Calculated properties

compound	symmetry	theory	theoretical energy gap [eV]
trigonal In₂Ga₄PSb₅	P3m1	r²SCAN	0.00